First-principles data

Calculations on Sc$_4$Zn$_2$In$_5$ (space group P2/m, No. 10) with DFT (r2SCAN) yield an average volume of scandium atoms by Bader partitioning of 12.8 Å³, an average volume of zinc atoms by Bader partitioning of 21.1 Å³ and an average volume of indium atoms by Bader partitioning of 28.3 Å³.